Calculated properties

cubic MgLu$_{3}$O (magnesium lutetium oxide) in Pm-3m | LDA+U+SOC | density of states within about 0.2 eV of the Fermi level 0.579 states/eV per atom
trigonal ordered WS$_{1.5}$Te$_{0.5}$ in P3m1, +1% strain applied along the [11-20] axis | vdW-DF2 | energy relative to the unstrained cell 1.097 meV/atom | uniaxial stress, positive in tension 1.495 GPa
Ga5Al2As4Sb3 in R3m, -1.5% biaxial strain in the (10-10) plane | HSE06 | theoretical smallest direct gap 0.269 eV | energy relative to the unstrained cell 5.151 meV/atom | mean in-plane stress, positive in tension -2.172 GPa
AuGeAs in R3m | PET-OMat-S (machine-learned potential) | elastic constant C44 13.68 GPa | Poisson's ratio (Hill average) 0.271
cubic Rb$_{3}$SeF in Pm-3m | LDA (VWN) | theoretical smallest direct gap 1.639 eV
tetragonal FeCo$_{2}$AlC (iron cobalt aluminum carbide) in P4/mmm, -1% isotropic strain within the (100) plane | HSE06 | density of states within about 0.2 eV of the Fermi level 0.071 states/eV per atom | spin polarisation near the Fermi level 37.25 % | largest spin moment on one atom 2.571 μB
hexagonal CoCrN$_{2}$ (cobalt chromium nitride) in P6$_{3}$mc | PBEsol | bulk modulus 329 GPa
rhombohedral SrMgS$_{2}$O$_{8}$ in R-3 | PET-MAD-S 1.6+D3(BJ) (machine-learned potential) | shear modulus (Hill average) 43.57 GPa | Young's modulus (Hill average) 108.1 GPa | elastic constant C11 142.1 GPa | elastic constant C12 45.35 GPa | elastic constant C13 43.14 GPa | elastic constant C33 90.70 GPa